1. orthorhombic nickel platinum antimonide (Ni5Pt2Sb) (space group Fmmm, #69): r2SCAN Sb 5p orbital occupancy per atom 3.6, occupied Sb 5p band center relative to the Fermi level -5.45 eV